According to r2SCAN, AlScCO (P63mc) (temperature: 100) has a highest principal lattice thermal conductivity (LTC) at 100 K from an r2SCAN phonon BTE calculation of 181.60 W/m-K, an average LTC at 100 K excluding isotope scattering, from r2SCAN Boltzmann transport calculations of 177.84 W/m-K, a τ_4ph⁻¹/τ_tot⁻¹ for heat-carrying modes (r2SCAN-BTE, T = 100 K) of 0.6 %, a κ-weighted median phonon MFP (r2SCAN, BTE, 100 K) of 908.7 nm, an aa component of the lattice thermal conductivity tensor at 100 K (BTE with r2SCAN force constants) of 181.60 W/m-K and a r2SCAN lattice thermal conductivity κ_L in the b direction at 100 K from the phonon Boltzmann equation of 181.60 W/m-K.
At the r2SCAN+rVV10 level, AlCu2BS4 (I-4) (temperature: 100) shows a highest principal lattice thermal conductivity (LTC) at 100 K from an r2SCAN phonon BTE calculation of 39.19 W/m-K, an average LTC at 100 K excluding isotope scattering, from r2SCAN Boltzmann transport calculations of 36.19 W/m-K, a τ_4ph⁻¹/τ_tot⁻¹ for heat-carrying modes (r2SCAN-BTE, T = 100 K) of 2.7 %, a κ-weighted median phonon MFP (r2SCAN, BTE, 100 K) of 925.6 nm, an aa component of the lattice thermal conductivity tensor at 100 K (BTE with r2SCAN force constants) of 33.42 W/m-K and a r2SCAN lattice thermal conductivity κ_L in the b direction at 100 K from the phonon Boltzmann equation of 33.42 W/m-K.